First-principles data

Q: What does r2SCAN+U give for Fe12O13 [P1]?
A: The vibrational free energy F_vib at T = 50 K is 56 meV atom⁻¹, the vibrational free energy F_vib at T = 100 K is 54 meV atom⁻¹, the vibrational free energy F_vib at T = 200 K is 45 meV atom⁻¹, the vibrational free energy F_vib at T = 298 K is 28 meV atom⁻¹, the vibrational free energy F_vib at T = 600 K is -65 meV atom⁻¹ and the vibrational free energy F_vib at T = 1000 K is -244 meV atom⁻¹.

Q: What does DFT-r2SCAN give for Ag3AuSe2 [I4_132]?
A: The vibrational free energy F_vib at T = 50 K is 15 meV atom⁻¹, the vibrational free energy F_vib at T = 100 K is 5 meV atom⁻¹, the vibrational free energy F_vib at T = 200 K is -29 meV atom⁻¹, the vibrational free energy F_vib at T = 298 K is -76 meV atom⁻¹, the vibrational free energy F_vib at T = 600 K is -262 meV atom⁻¹ and the vibrational free energy F_vib at T = 1000 K is -569 meV atom⁻¹.

Task: estimate the DFT-r2SCAN result for CaIr2O6 [Pnma].
Answer: vibrational free energy F_vib at T = 50 K 67 meV atom⁻¹, vibrational free energy F_vib at T = 100 K 66 meV atom⁻¹, vibrational free energy F_vib at T = 200 K 58 meV atom⁻¹, vibrational free energy F_vib at T = 298 K 42 meV atom⁻¹, vibrational free energy F_vib at T = 600 K -41 meV atom⁻¹ and vibrational free energy F_vib at T = 1000 K -206 meV atom⁻¹

Q: What does DFT-r2SCAN give for strontium pyroantimonate [Imma]?
A: The vibrational free energy F_vib at T = 50 K is 65 meV atom⁻¹, the vibrational free energy F_vib at T = 100 K is 63 meV atom⁻¹, the vibrational free energy F_vib at T = 200 K is 53 meV atom⁻¹, the vibrational free energy F_vib at T = 298 K is 36 meV atom⁻¹, the vibrational free energy F_vib at T = 600 K is -53 meV atom⁻¹ and the vibrational free energy F_vib at T = 1000 K is -227 meV atom⁻¹.

Task: estimate the DFT-r2SCAN result for monoclinic Lu2O3 [C2/m].
Answer: vibrational free energy F_vib at T = 50 K 57 meV atom⁻¹, vibrational free energy F_vib at T = 100 K 55 meV atom⁻¹, vibrational free energy F_vib at T = 200 K 43 meV atom⁻¹, vibrational free energy F_vib at T = 298 K 23 meV atom⁻¹, vibrational free energy F_vib at T = 600 K -76 meV atom⁻¹ and vibrational free energy F_vib at T = 1000 K -263 meV atom⁻¹

Q: What does DFT-r2SCAN give for strontium cyanate [R3c]?
A: The vibrational free energy F_vib at T = 50 K is 120 meV atom⁻¹, the vibrational free energy F_vib at T = 100 K is 118 meV atom⁻¹, the vibrational free energy F_vib at T = 200 K is 109 meV atom⁻¹, the vibrational free energy F_vib at T = 298 K is 95 meV atom⁻¹, the vibrational free energy F_vib at T = 600 K is 25 meV atom⁻¹ and the vibrational free energy F_vib at T = 1000 K is -114 meV atom⁻¹.

Q: What does DFT-r2SCAN give for calcium orthoplumbate [Pbam]?
A: The vibrational free energy F_vib at T = 50 K is 55 meV atom⁻¹, the vibrational free energy F_vib at T = 100 K is 54 meV atom⁻¹, the vibrational free energy F_vib at T = 200 K is 44 meV atom⁻¹, the vibrational free energy F_vib at T = 298 K is 25 meV atom⁻¹, the vibrational free energy F_vib at T = 600 K is -69 meV atom⁻¹ and the vibrational free energy F_vib at T = 1000 K is -251 meV atom⁻¹.

Q: What does DFT-r2SCAN give for thulium pentaphosphide [P2_1/m]?
A: The vibrational free energy F_vib at T = 50 K is 50 meV atom⁻¹, the vibrational free energy F_vib at T = 100 K is 48 meV atom⁻¹, the vibrational free energy F_vib at T = 200 K is 36 meV atom⁻¹, the vibrational free energy F_vib at T = 298 K is 14 meV atom⁻¹, the vibrational free energy F_vib at T = 600 K is -90 meV atom⁻¹ and the vibrational free energy F_vib at T = 1000 K is -286 meV atom⁻¹.

Q: What does DFT-r2SCAN give for BaCu(TeO3)2 [C2/c]?
A: The vibrational free energy F_vib at T = 50 K is 57 meV atom⁻¹, the vibrational free energy F_vib at T = 100 K is 53 meV atom⁻¹, the vibrational free energy F_vib at T = 200 K is 38 meV atom⁻¹, the vibrational free energy F_vib at T = 298 K is 14 meV atom⁻¹, the vibrational free energy F_vib at T = 600 K is -96 meV atom⁻¹ and the vibrational free energy F_vib at T = 1000 K is -298 meV atom⁻¹.

Q: What does DFT-r2SCAN give for K2Na3P3O10 [C2/c]?
A: The vibrational free energy F_vib at T = 50 K is 79 meV atom⁻¹, the vibrational free energy F_vib at T = 100 K is 77 meV atom⁻¹, the vibrational free energy F_vib at T = 200 K is 66 meV atom⁻¹, the vibrational free energy F_vib at T = 298 K is 47 meV atom⁻¹, the vibrational free energy F_vib at T = 600 K is -43 meV atom⁻¹ and the vibrational free energy F_vib at T = 1000 K is -215 meV atom⁻¹.

Task: estimate the DFT-r2SCAN result for Ag6GeO4(SO4) [I41/amd].
Answer: vibrational free energy F_vib at T = 50 K 60 meV atom⁻¹, vibrational free energy F_vib at T = 100 K 55 meV atom⁻¹, vibrational free energy F_vib at T = 200 K 38 meV atom⁻¹, vibrational free energy F_vib at T = 298 K 13 meV atom⁻¹, vibrational free energy F_vib at T = 600 K -101 meV atom⁻¹ and vibrational free energy F_vib at T = 1000 K -308 meV atom⁻¹

Task: estimate the r2SCAN+rVV10 result for SbAsTe3 [Pnma].
Answer: vibrational free energy F_vib at T = 50 K 17 meV atom⁻¹, vibrational free energy F_vib at T = 100 K 9 meV atom⁻¹, vibrational free energy F_vib at T = 200 K -22 meV atom⁻¹, vibrational free energy F_vib at T = 298 K -65 meV atom⁻¹, vibrational free energy F_vib at T = 600 K -241 meV atom⁻¹ and vibrational free energy F_vib at T = 1000 K -534 meV atom⁻¹

Q: What does r2SCAN+rVV10 give for Hg(HF)2(AsF6)2 [P-1]?
A: The vibrational free energy F_vib at T = 50 K is 83 meV atom⁻¹, the vibrational free energy F_vib at T = 100 K is 80 meV atom⁻¹, the vibrational free energy F_vib at T = 200 K is 67 meV atom⁻¹, the vibrational free energy F_vib at T = 298 K is 47 meV atom⁻¹, the vibrational free energy F_vib at T = 600 K is -50 meV atom⁻¹ and the vibrational free energy F_vib at T = 1000 K is -232 meV atom⁻¹.

Task: estimate the DFT-r2SCAN result for Na2Pr4O2Cl9 [P21/m].
Answer: vibrational free energy F_vib at T = 50 K 31 meV atom⁻¹, vibrational free energy F_vib at T = 100 K 27 meV atom⁻¹, vibrational free energy F_vib at T = 200 K 6 meV atom⁻¹, vibrational free energy F_vib at T = 298 K -25 meV atom⁻¹, vibrational free energy F_vib at T = 600 K -163 meV atom⁻¹ and vibrational free energy F_vib at T = 1000 K -406 meV atom⁻¹

Q: What does r2SCAN+rVV10 give for BaLa2S4 [I-42d]?
A: The vibrational free energy F_vib at T = 50 K is 30 meV atom⁻¹, the vibrational free energy F_vib at T = 100 K is 26 meV atom⁻¹, the vibrational free energy F_vib at T = 200 K is 7 meV atom⁻¹, the vibrational free energy F_vib at T = 298 K is -24 meV atom⁻¹, the vibrational free energy F_vib at T = 600 K is -160 meV atom⁻¹ and the vibrational free energy F_vib at T = 1000 K is -400 meV atom⁻¹.

Task: estimate the DFT-r2SCAN result for NiCo4S8 [F-43m].
Answer: vibrational free energy F_vib at T = 50 K 46 meV atom⁻¹, vibrational free energy F_vib at T = 100 K 44 meV atom⁻¹, vibrational free energy F_vib at T = 200 K 33 meV atom⁻¹, vibrational free energy F_vib at T = 298 K 13 meV atom⁻¹, vibrational free energy F_vib at T = 600 K -91 meV atom⁻¹ and vibrational free energy F_vib at T = 1000 K -286 meV atom⁻¹

Q: What does r2SCAN+rVV10 give for Cs2LiLuCl6 [Fm-3m]?
A: The vibrational free energy F_vib at T = 50 K is 24 meV atom⁻¹, the vibrational free energy F_vib at T = 100 K is 18 meV atom⁻¹, the vibrational free energy F_vib at T = 200 K is -8 meV atom⁻¹, the vibrational free energy F_vib at T = 298 K is -45 meV atom⁻¹, the vibrational free energy F_vib at T = 600 K is -201 meV atom⁻¹ and the vibrational free energy F_vib at T = 1000 K is -468 meV atom⁻¹.

Q: What does r2SCAN+U give for Cs2CrF6 [Fm-3m]?
A: The vibrational free energy F_vib at T = 50 K is 43 meV atom⁻¹, the vibrational free energy F_vib at T = 100 K is 38 meV atom⁻¹, the vibrational free energy F_vib at T = 200 K is 18 meV atom⁻¹, the vibrational free energy F_vib at T = 298 K is -11 meV atom⁻¹, the vibrational free energy F_vib at T = 600 K is -141 meV atom⁻¹ and the vibrational free energy F_vib at T = 1000 K is -371 meV atom⁻¹.

Q: What does r2SCAN+U give for SrLa3Mn3CrO12 [R3]?
A: The vibrational free energy F_vib at T = 50 K is 59 meV atom⁻¹, the vibrational free energy F_vib at T = 100 K is 57 meV atom⁻¹, the vibrational free energy F_vib at T = 200 K is 47 meV atom⁻¹, the vibrational free energy F_vib at T = 298 K is 29 meV atom⁻¹, the vibrational free energy F_vib at T = 600 K is -63 meV atom⁻¹ and the vibrational free energy F_vib at T = 1000 K is -243 meV atom⁻¹.

Q: What does DFT-r2SCAN give for dimolybdenum carbide [Pnnm]?
A: The vibrational free energy F_vib at T = 50 K is 61 meV atom⁻¹, the vibrational free energy F_vib at T = 100 K is 59 meV atom⁻¹, the vibrational free energy F_vib at T = 200 K is 49 meV atom⁻¹, the vibrational free energy F_vib at T = 298 K is 30 meV atom⁻¹, the vibrational free energy F_vib at T = 600 K is -64 meV atom⁻¹ and the vibrational free energy F_vib at T = 1000 K is -244 meV atom⁻¹.

Q: What does r2SCAN+rVV10 give for lead diselenide [Pa-3]?
A: The vibrational free energy F_vib at T = 50 K is 15 meV atom⁻¹, the vibrational free energy F_vib at T = 100 K is 5 meV atom⁻¹, the vibrational free energy F_vib at T = 200 K is -30 meV atom⁻¹, the vibrational free energy F_vib at T = 298 K is -77 meV atom⁻¹, the vibrational free energy F_vib at T = 600 K is -265 meV atom⁻¹ and the vibrational free energy F_vib at T = 1000 K is -574 meV atom⁻¹.

Task: estimate the DFT-r2SCAN result for LaV3O9 [C2221].
Answer: vibrational free energy F_vib at T = 50 K 72 meV atom⁻¹, vibrational free energy F_vib at T = 100 K 69 meV atom⁻¹, vibrational free energy F_vib at T = 200 K 57 meV atom⁻¹, vibrational free energy F_vib at T = 298 K 37 meV atom⁻¹, vibrational free energy F_vib at T = 600 K -58 meV atom⁻¹ and vibrational free energy F_vib at T = 1000 K -237 meV atom⁻¹

Task: estimate the r2SCAN+U result for double perovskite La2CoFeO6 [R-3].
Answer: vibrational free energy F_vib at T = 50 K 60 meV atom⁻¹, vibrational free energy F_vib at T = 100 K 58 meV atom⁻¹, vibrational free energy F_vib at T = 200 K 48 meV atom⁻¹, vibrational free energy F_vib at T = 298 K 30 meV atom⁻¹, vibrational free energy F_vib at T = 600 K -62 meV atom⁻¹ and vibrational free energy F_vib at T = 1000 K -240 meV atom⁻¹

Q: What does DFT-r2SCAN give for YbCuBi [P63mc]?
A: The vibrational free energy F_vib at T = 50 K is 15 meV atom⁻¹, the vibrational free energy F_vib at T = 100 K is 7 meV atom⁻¹, the vibrational free energy F_vib at T = 200 K is -25 meV atom⁻¹, the vibrational free energy F_vib at T = 298 K is -69 meV atom⁻¹, the vibrational free energy F_vib at T = 600 K is -248 meV atom⁻¹ and the vibrational free energy F_vib at T = 1000 K is -546 meV atom⁻¹.